Calculated properties

Within DFT (PBEsol), a perovskite-type BaTiO3/BaZrO3 superlattice with (001) interfaces (alternating 1 and 1 cation planes, zero stress) (remark: not checked against measurements) is found to have a ΔE vs. 0.5 BaTiO3 (perovskite) + 0.5 BaZrO3 (perovskite) of 31.2 meV per formula unit.